We ran r2SCAN with HSE06's shift on a-Hf22.7Al8.9Y3.9O64.5 (remark: a learned potential made the glass) and found that its theoretical E_Tauc is 5.586 eV and its refractive index at 633 nm is 1.995.